We ran r2SCAN+U on tetragonal Mg3NiO4 (space group P4/m, no. 83) and found that its largest atomic magnetic moment is 1.60 Bohr magnetons, its magnetisation μ0M is 0.00 T and its energy of the lowest non-ferromagnetic order relative to the ferromagnetic state is -68 meV per magnetic atom.

We ran r²SCAN on tetragonal Fe4Ga4B (space group P4/mcc, no. 124) (remark: the magnetic order is undecided) and found that its largest atomic magnetic moment is 2.45 Bohr magnetons, its magnetisation μ0M is 0.87 T, its absolute DOS spin polarization at EF is 23 % and its energy of the lowest non-ferromagnetic order relative to the ferromagnetic state is 2 meV per magnetic atom.

We ran HSE on triclinic SrLa7Ti8Sb8O48 (space group P1, no. 1) (remark: the magnetic order is undecided) and found that its largest atomic magnetic moment is 0.79 Bohr magnetons and its magnetisation μ0M is 0.01 T.

When monoclinic Sr3TaO6 (space group P21/c, no. 14) is calculated with r²SCAN (remark: the magnetic order is undecided), the largest atomic magnetic moment is 0.23 Bohr magnetons, the magnetisation μ0M is 0.08 T, the absolute DOS spin polarization at EF is 99 % and the energy of the lowest non-ferromagnetic order relative to the ferromagnetic state is 2 meV per magnetic atom.